{"formula": "V_O centre in the near-interface region of the SiO2/4H-SiC(11-20) system", "case": "0.0 Å into the amorphous SiO2 from interface 1, total charge 0, reaction: Si-Si + H2O → Si-OH + H-Si", "xc": "r2SCAN+rVV10 + transition-state theory with a kT/h prefactor", "remark": "one path at one site in one model; an end point may not be fully relaxed; may include a change elsewhere in the stack; not checked against measurements", "log10 of the zero-point-corrected forward rate per second (at 125 °C)": -1.5, "log10 of the zero-point-corrected forward rate per second (at 400 °C)": 4.6, "log10 of the zero-point-corrected reverse rate per second (at 125 °C)": -6.9, "log10 of the zero-point-corrected reverse rate per second (at 400 °C)": 1.4}
{"formula": "a Si dangling bond (backed by three Si) near the interface of HfO2/SiO2 on Si(001)", "case": "0.6 Å into the Si from interface 4, the lower (001) face of Si against SiO2, total charge 0, reaction: Si• + H2 → Si-H + H", "xc": "r2SCAN + transition-state theory with a kT/h prefactor", "remark": "one path at one site in one model; the released atom ends up bonded, not free; an end point may not be fully relaxed; more than one step, with one saddle converged; the same calculation in HSE06 missed its lab check", "log10 of the zero-point-corrected forward rate per second (at 125 °C)": 2.2, "log10 of the zero-point-corrected forward rate per second (at 400 °C)": 6.8}
{"formula": "a regular Si-O bond near the interface of Si4O5N2 on Si(001)", "case": "0.7 Å into the Si from interface 1, total charge 0, reaction: Si-O + HF → Si-F + H-O", "xc": "HSE06 + transition-state theory with a kT/h prefactor", "remark": "one path at one site in one model; not checked against measurements", "log10 of the zero-point-corrected forward rate per second (at 125 °C)": 8.8, "log10 of the zero-point-corrected forward rate per second (at 400 °C)": 10.7, "log10 of the zero-point-corrected reverse rate per second (at 125 °C)": -4.9, "log10 of the zero-point-corrected reverse rate per second (at 400 °C)": 2.6}
{"formula": "an O vacancy near the interface of amorphous HfO2 on amorphous InGaZnO4", "case": "2.0 Å into the amorphous InGaZnO4 from interface 2, total charge 0, reaction: the O vacancy + H2 → 2 H on its cations", "xc": "HSE06 + transition-state theory with a kT/h prefactor", "remark": "one path at one site in one model; not checked against measurements", "log10 of the zero-point-corrected forward rate per second (at 125 °C)": 2.9, "log10 of the zero-point-corrected forward rate per second (at 400 °C)": 7.2, "log10 of the zero-point-corrected reverse rate per second (at 125 °C)": -1.0, "log10 of the zero-point-corrected reverse rate per second (at 400 °C)": 4.9}
{"formula": "an O vacancy near the interface of monoclinic HfO2(001) on amorphous SiO2", "case": "2.2 Å into the amorphous SiO2 from interface 1, total charge 0, reaction: Si-Si + H2O → Si-OH + H-Si", "xc": "RPBE + transition-state theory with a kT/h prefactor", "remark": "one path at one site in one model; a route with other bond changes is lower; an end point may not be fully relaxed; may include a change elsewhere in the stack; not checked against measurements", "log10 of the zero-point-corrected forward rate per second (at 125 °C)": -6.9, "log10 of the zero-point-corrected forward rate per second (at 400 °C)": 1.4, "log10 of the zero-point-corrected reverse rate per second (at 125 °C)": -17.5, "log10 of the zero-point-corrected reverse rate per second (at 400 °C)": -4.9}
{"formula": "SiO2/Si0.5Ge0.5(001) interface with the Si0.5Ge0.5 strained to Si", "case": "Si dangling bond (backed by two Si and one Ge, a centre of the Pb family) near the interface, 0.9 Å into the Si0.5Ge0.5 from interface 1, total charge +1, reaction: Si-H + H in a bond of the channel → bare Si + H2", "xc": "r2SCAN + transition-state theory with a kT/h prefactor", "remark": "one path at one site in one model; the same calculation in HSE06 missed its lab check", "log10 of the zero-point-corrected forward rate per second (at 125 °C)": -0.2, "log10 of the zero-point-corrected forward rate per second (at 400 °C)": 5.4}
{"formula": "O vacancy near the a-Al2O3/c-In2O3(001) (bixbyite) interface", "case": "4.7 Å into the bixbyite In2O3 from interface 1, total charge +2, reaction: H in the O vacancy + H on a nearby anion → the vacancy + H2", "xc": "HSE06 + transition-state theory with a kT/h prefactor", "remark": "one path at one site in one model; the H2 is bound to the site; not checked against measurements", "log10 of the zero-point-corrected forward rate per second (at 125 °C)": 1.7, "log10 of the zero-point-corrected forward rate per second (at 400 °C)": 6.5}
{"formula": "threefold-coordinated Ga atom with one dangling bond and three N neighbours, near the interface between Si3N4 and the polar faces of GaN", "case": "0.6 Å into the GaN from interface 1, the Ga face, (0001), of GaN against Si3N4, total charge +1, reaction: Ga-H + H on an anion → bare Ga + H2", "xc": "HSE06 + transition-state theory with a kT/h prefactor", "remark": "one path at one site in one model; not checked against measurements", "log10 of the zero-point-corrected forward rate per second (at 125 °C)": -2.8, "log10 of the zero-point-corrected forward rate per second (at 400 °C)": 3.9, "log10 of the zero-point-corrected reverse rate per second (at 125 °C)": 8.6, "log10 of the zero-point-corrected reverse rate per second (at 400 °C)": 10.6}
{"formula": "near-interface Ge dangling bond with two Si and one Ge back-bonds at SiO2 on strain-relaxed Si0.25Ge0.75(001)", "case": "0.9 Å into the Si0.25Ge0.75 from interface 1, total charge 0, reaction: Ge• + H2 → Ge-H + H", "xc": "HISS + transition-state theory with a kT/h prefactor", "remark": "one path at one site in one model; the released atom ends up bonded, not free; the same calculation in HSE06 missed its lab check", "log10 of the zero-point-corrected forward rate per second (at 125 °C)": 2.8, "log10 of the zero-point-corrected forward rate per second (at 400 °C)": 7.2}
{"formula": "Si dangling bond with two Si and one O back bonds near the Si(001)/SiO2 interface", "case": "1.2 Å into the Si from interface 1, total charge 0, reaction: Si-H + H2O → Si-OH + H2", "xc": "RPBE + transition-state theory with a kT/h prefactor", "remark": "one path at one site in one model; not checked against measurements", "log10 of the zero-point-corrected forward rate per second (at 125 °C)": -4.1, "log10 of the zero-point-corrected forward rate per second (at 400 °C)": 3.1}
{"formula": "N dangling bond (backed by two Si) near the interface of nitrided SiO2 on Si0.75Ge0.25(110) strained to Si", "case": "0.3 Å into the amorphous SiO2 from interface 2, total charge 0, reaction: N• + H2 → N-H + H", "xc": "r2SCAN+rVV10 + transition-state theory with a kT/h prefactor", "remark": "one path at one site in one model; the released atom ends up bonded, not free; the reactants have a lower arrangement; not checked against measurements", "log10 of the zero-point-corrected forward rate per second (at 125 °C)": 6.4, "log10 of the zero-point-corrected forward rate per second (at 400 °C)": 9.3}
{"formula": "C DB backed by three Si atoms near the 4H-SiC(0001)/Al2O3 interface", "case": "1.0 Å into the 4H-SiC from interface 2, the C face, (000-1), of 4H-SiC against Al2O3, total charge +1, reaction: among the atoms of C-H + H on an anion, a step that breaks C-H, O-Al and O-H and forms C-H, O-H and Al-O", "xc": "HSE06 + transition-state theory with a kT/h prefactor", "remark": "one path at one site in one model; a more direct path may be much lower; not checked against measurements", "log10 of the zero-point-corrected forward rate per second (at 125 °C)": -7.0, "log10 of the zero-point-corrected forward rate per second (at 400 °C)": 1.4, "log10 of the zero-point-corrected reverse rate per second (at 125 °C)": -0.4, "log10 of the zero-point-corrected reverse rate per second (at 400 °C)": 5.3}
{"formula": "Si dangling bond (Si₂Ge back-bonds) near the interface of HfO2/SiO2 with Si0.75Ge0.25(001) strained to the Si lattice", "case": "0.4 Å into the Si0.75Ge0.25 from interface 1, the upper (001) face of Si0.75Ge0.25 against SiO2, total charge 0, reaction: among the atoms of Si• + HF, a step that breaks Ge-Si, Hf-F and O-H and forms Si-F and Si-H", "xc": "r2SCAN + transition-state theory with a kT/h prefactor", "remark": "one path at one site in one model; a more direct path may be much lower; not checked against measurements", "log10 of the zero-point-corrected forward rate per second (at 125 °C)": -21.0, "log10 of the zero-point-corrected forward rate per second (at 400 °C)": -6.9, "log10 of the zero-point-corrected reverse rate per second (at 125 °C)": -12.1, "log10 of the zero-point-corrected reverse rate per second (at 400 °C)": -1.7}
{"formula": "threefold-coordinated Ga atom with one dangling bond and three N neighbours, near the interface between SiO2 and the polar faces of GaN", "case": "0.7 Å into the GaN from interface 1, the Ga face, (0001), of GaN against SiO2, total charge 0, reaction: Ga-H + HF → Ga-F + H2", "xc": "RPBE + transition-state theory with a kT/h prefactor", "remark": "one path at one site in one model; the H2 is bound to the site; an end point may not be fully relaxed; more than one step, with one saddle converged; not checked against measurements", "log10 of the zero-point-corrected forward rate per second (at 125 °C)": 8.9, "log10 of the zero-point-corrected forward rate per second (at 400 °C)": 10.8}
{"formula": "O vacancy near the amorphous Al2O3/amorphous InGaZnO4 interface", "case": "2.4 Å into the amorphous InGaZnO4 from interface 1, total charge +1, reaction: H in the O vacancy → the vacancy + H on a nearby anion", "xc": "r2SCAN + transition-state theory with a kT/h prefactor", "remark": "one path at one site in one model; the reactants have a lower arrangement; not checked against measurements", "log10 of the zero-point-corrected forward rate per second (at 125 °C)": -1.3, "log10 of the zero-point-corrected forward rate per second (at 400 °C)": 4.7}
{"formula": "O vacancy near the amorphous SiO2/amorphous InGaZnO4 interface", "case": "6.4 Å into the amorphous InGaZnO4 from interface 1, total charge 0, reaction: the O vacancy + H2 → 2 H on its cations", "xc": "HISS + transition-state theory with a kT/h prefactor", "remark": "one path at one site in one model; the reactants have a lower arrangement; not checked against measurements", "log10 of the zero-point-corrected forward rate per second (at 125 °C)": 10.4, "log10 of the zero-point-corrected forward rate per second (at 400 °C)": 11.7}